Formula  Case  Functional  Remark  Result
a free-standing (001) film of 6 cation layers cut from polar orthorhombic (Pca21) Hf0.5Zr0.5O2  polar axis c, Hf and Zr in alternate planes, at +1.5% biaxial strain, bare, faces named by its polarization as cut  r2SCAN+rVV10  not checked against measurements; the film left that phase as it relaxed, and what it became depends on the search; the k-mesh can miss a band edge  ionization energy at the positive polar face 7.59 eV; IP (P⁻ surface) 7.59 eV; electron affinity (positive polarization face) 3.55 eV; electron affinity of the negative polar surface 3.55 eV; calculated bandgap energy (counting any surface states) 4.0 eV
free-standing (101) slab of tetragonal (P42/nmc) ZrO2 with 5 cation layers  Miller indices referred to a 3.6 × 3.6 × 5.2 Å cell, 1 HF adsorbed per 45 Å² surface cell on each side  one-shot HSE06 on r2SCAN+rVV10 orbitals and geometries  this method missed its lab check; sensitive to the arrangement of H; the k-mesh can miss a band edge  ionisation energy I from bulk E_v (mean of top and bottom faces) 8.54 eV
Pca2_1 HfO2 (110) slab in vacuum (8 cation layers)  c-axis polarization, 3 HCl added to each side of the slab, in-plane cell area 36 Å²  one-shot HSE06 on r2SCAN+rVV10 orbitals and geometries  this method missed its lab check; some molecules are loosely bound and turn easily; sensitive to the arrangement of H; the k-mesh can miss a band edge  IE from the bulk valence band edge (higher-E_vac face) 9.45 eV; ionisation energy from the bulk band edge (face with the lower vacuum level) 9.28 eV